## CaSn(BO3)2 (R-3)
HSE06 hybrid DFT results
calculated E_g (direct): 6.29 eV
calculated E_g (with SOC): 5.91 eV
crystallographic density D_x: 4.16 g/cc
decomposition energy ΔE_d (compound minus competing phases): -13 meV per atom
experiment: density = 4.22 g/cm³ (nordenskioldine, dolomite type, calculated from cell, X-ray)

## GaS2 (P-1, No. 2)
HSE06 hybrid DFT results
calculated E_g (direct): 2.20 eV
calculated E_g (with SOC): 2.16 eV

## vanthoffite Na6Fe(SO4)4
HSE06 hybrid DFT results
calculated E_g (direct): 4.23 eV

## GaO (gallium monoxide) (Imm2, No. 44)
HSE06 hybrid DFT results
calculated E_g (direct): 2.96 eV